First-principles data

crystal, space group, system, theory, remark, magnetization M [μB per atom]
Mn-Fe-Co compound Mn2Fe2Co3, R3m, -, DFT-PBEsol, -, 1.2
C6H14Cl4CoP2, P21/c, -, DFT (LDA), -, 0.1
ScMn2B6 (scandium manganese boride), Immm, at the lattice parameters of YMn2B6, DFT-PBEsol, -, 0.1
Mo-Fe-Ga compound MoFeGa, Imm2, parallel magnetic moments, WC, -, 0.0
B2 MnPd, Pm-3m, -, PBEsol+SOC, not the ground state, 2.2
ordered Hf0.5Ti0.5MoO4, P2/m, -, DFT (LDA), -, 0.3
Mn-Pt compound Mn5Pt, Cmmm, -, DFT-r2SCAN, -, 0.0
BaNiO2, P3121, on the lattice of BaZnO2, DFT-HSE06, -, 0.5